Computed values

Compound; Symmetry; Case; Method; Remark; Result
FeMnZrHf; #216; neutral zirconium antisite on the hafnium site (ZrHf), 32-atom simulation cell, with respect to the elemental phases; PBEsol; -; defect formation energy 0.19 eV
CoTi4Ge3; #140; -; PBEsol; -; "density of states within about 0.4 eV of the Fermi level 1.017 states/eV per atom; shear modulus (Hill average) 59.93 GPa; Young's modulus (Hill average) 159.4 GPa; elastic constant C11 285.6 GPa; elastic constant C12 119.9 GPa; elastic constant C13 74.51 GPa"
ZnPd5; #189; (10-10) facet, film 8.2 angstroms in thickness; PBEsol; -; density of states within about 0.2 eV of the Fermi level 1.659 states/eV per atom
PtSn2; P21/c; (001) surface, 12.0 Å film; HSE06; doubtful: it includes the strain energy of another functional's geometry; surface energy 0.71 J/m²
Pd2Ti3; #123; (1 1 0) facet, film 4.0 angstroms in thickness; PBEsol+DMFT; -; "largest lasting moment of a d shell in the paramagnet 0.766 μB; largest instantaneous moment of a d shell 1.789 μB; mass enhancement of the quasiparticles 1.599"
Fe5Pt; R-3m; -; HSE06; not the ground state; calculated band gap 0.00 eV
ZrGe2O6; P-31m; -; SevenNet-0 (machine-learned potential); -; lowest optical phonon at the zone centre (negative if imaginary) 165.2 cm⁻¹
Bi2ZrHf3P2; #156; tantalum substituting for zirconium (TaZr), 1 out of 4; r2SCAN+SOC; -; density of states within about 0.4 eV of the Fermi level 0.260 states/eV per atom
Co2MgP2; #139; -; r2SCAN+rVV10; -; density of states within about 0.4 eV of the Fermi level 0.518 states/eV per atom
MnCsTe2; #2; neutral tellurium vacancy defect (VTe) (3-fold site), supercell of 32 atoms; r2SCAN; doubtful: the moment doesn't fit the electron count, so bands are partly filled on this k-mesh; "net spin moment of the cell 1.349 μB; largest spin moment on one atom 4.383 μB"
AgMgSe2O6; #12; bismuth substituting for selenium (BiSe), 1 out of 6; r2SCAN; -; "lattice constant a 8.434 Å; lattice constant b 5.492 Å; lattice constant c 6.438 Å; mean distance from the doped site to its 3 nearest neighbours 2.081 Å; change in volume per atom 1.373 %"
Sr2OTe; #129; neutral native oxygen interstitial (O_i), supercell of 32 atoms; HSE06; -; largest shift of a host atom 0.275 Å